rev-vdW-DF2 predicts that NHN* → NH* + N* on Ir(111) (remark: not checked against measurements) has a surface reaction energy ΔE, each adsorbate in its own cell of -1.25 eV. ωB97M-V//r²SCAN+rVV10 predicts that the reaction OMe* + aniline → NHPh* + MeOH on OCH$_{3}$-functionalized α-cristobalite SiO$_{2}$(101) (4.9 groups nm⁻²) (lateral cell area: 1.63 nm²) (remark: not checked against measurements) has a ΔE, separated reactants → adsorbed products of -0.21 eV, an E(separated products) − E(separated reactants) of 0.18 eV and an energy cost of desorbing the volatile by-product of 0.40 eV. r²SCAN+rVV10//rev-vdW-DF2 gives CH$_{2}$C(C)CH$_{2}$* → CH$_{2}$C(C)CH* + H* on Mo(111) (remark: not checked against measurements) a surface reaction energy ΔE, each adsorbate in its own cell of -0.52 eV. rev-vdW-DF2 predicts that BHCl* → BH* + Cl* on Rh(211) (remark: not checked against measurements) has a surface reaction energy ΔE, each adsorbate in its own cell of -0.74 eV. optB88-vdW//rev-vdW-DF2 predicts that RuCl(CO)2* → RuCl(CO)* + CO* on Ru(0001) (remark: this method puts whole depositions too far uphill) has a surface reaction energy ΔE, each adsorbate in its own cell of -0.47 eV. rev-vdW-DF2 gives CH$_{2}$CHCH* → CHCHCH* + H* on Ni(111) (remark: not checked against measurements) a surface reaction energy ΔE, each adsorbate in its own cell of -0.13 eV. r²SCAN+rVV10//rev-vdW-DF2 gives NHN* → NH* + N* on Cu(111) (remark: not checked against measurements) a surface reaction energy ΔE, each adsorbate in its own cell of -0.38 eV. rev-vdW-DF2 predicts that CH$_{2}$NH$_{2}$(ads) → CH$_{2}$NH(ads) + H(ads) on tetragonal MoSi$_{2}$(110) (Mo/Si termination) (remark: not checked against measurements) has a surface reaction energy ΔE, each adsorbate in its own cell of -0.40 eV. RPBE//r²SCAN+rVV10 gives the reaction Al(CH3)2* → AlCH3* + CH3* (decomposition of an adsorbed fragment; the group's CH3 moves to a surface Si atom that is three or more bonds from its site, and its Al atom bonds to a surface Si atom that is two bonds from its site) at the two atoms of one dimer (Si-Al(CH3)2 and Si-CH3) on otherwise adsorbate-free Si(001)-(2×1) (2.36 nm² slab cell) (remark: not checked against measurements; the surface rearranged as it relaxed) a reaction energy to the product at the most stable site found of -1.21 eV. r²SCAN+rVV10//rev-vdW-DF2 gives dissociation of adsorbed Ta(CH$_{3}$)$_{2}$ into Ta(CH$_{2}$)(CH$_{3}$)* and H* on Al-terminated Al$_{3}$Ta(110) (remark: this method puts whole depositions too far uphill) a surface reaction energy ΔE, each adsorbate in its own cell of 0.30 eV. RPBE//r²SCAN+rVV10 predicts that the ligand transfer F* + Ga(NMe2)3 → NMe2* + GaF(NMe2)2, which hands NMe2 to a top Hf atom (originally bonded to 5 F and 1 O) on amorphous HfO$_{2}$ (6.7 F nm⁻²) (lateral cell area of 1.19 nm²) (remark: not checked against measurements; one patch of a glass that a learned potential made; the product has a lower form; the surface is metastable, as it has a lower form) has an energy of reaction between the separated reactants and the separated products of 0.41 eV and an energy of the desorbed gaseous product relative to its adsorbed state of -0.06 eV. RPBE//rev-vdW-DF2 gives the reaction Al(N(CH3)2)2(MeCp)* → Al(N(CH3)2)2* + (MeCp)* on Al/Sc-terminated Al3Sc(111) (remark: this method puts whole depositions too far uphill) a surface reaction energy ΔE, each adsorbate in its own cell of -1.14 eV.